Task: estimate the r2SCAN meta-GGA result for N on O's site next to Sr on La's site in rhombohedral LaAlO3 (R-3c) (remark: N_O–Sr_La(+6) may not be converged; N_O–Sr_La(+5) may not be converged).
Answer: (6+/5+) charge transition level above the VBM -0.61 eV

Task: estimate the HSE06 hybrid DFT result for N_Sb in IrSb2 (P2_1/c, No. 14) (on the 4e position, fractional coordinates 0.16, 0.64, 0.32) (remark: further charges may be stable).
Answer: (2+/+) charge transition level above the VBM 0.08 eV, (2+/+) charge transition level below the CBM 0.68 eV, (+/0) charge transition level above the VBM 0.25 eV, donor ionization energy (+/0) 0.51 eV, (0/2-) charge transition level above the VBM 0.58 eV and (0/2-) charge transition level below the CBM 0.18 eV

Task: estimate the HSE06 hybrid DFT result for V_Y in double perovskite Ba2YSbO6.
Answer: (3+/2+) charge transition level above the VBM 0.41 eV and (2+/0) charge transition level above the VBM 0.98 eV

Q: What does DD-RSH-CAM give for Sb on Al's site in In3AlSb4 (P-43m)?
A: The (2+/+) charge transition level above the VBM is 0.41 eV, the (2+/+) charge transition level below the CBM is 0.51 eV, the (+/0) charge transition level above the VBM is 0.72 eV and the donor ionization energy (+/0) is 0.20 eV.

Q: What does HSE06 hybrid DFT give for La_Ge in zinc-blende Ge0.5Si0.5?
A: The (+/0) charge transition level above the VBM is 0.30 eV, the donor ionization energy (+/0) is 0.79 eV, the acceptor ionization energy (0/-) is 0.40 eV and the (0/-) charge transition level below the CBM is 0.70 eV.

Q: What does r2SCAN with HSE06 band edges give for Cr on Hf's site in HfTiO4 (P2/c) (remark: further charges may be stable)?
A: The (2+/+) charge transition level above the VBM is 1.33 eV and the (2+/+) charge transition level below the CBM is 3.50 eV.

Q: What does r2SCAN with HSE06 band edges give for Ni_i in Ni2Sc2O7 (Fd-3m, No. 227) (remark: further charges may be stable)?
A: The (4+/3+) charge transition level above the VBM is 0.42 eV, the (4+/3+) charge transition level below the CBM is 1.58 eV and the (3+/2+) charge transition level above the VBM is 0.75 eV.

Task: estimate the DD-RSH-CAM result for vanadium on the La site in m-LaVO4.
Answer: (2+/0) charge transition level above the VBM 2.70 eV and (2+/0) charge transition level below the CBM 3.99 eV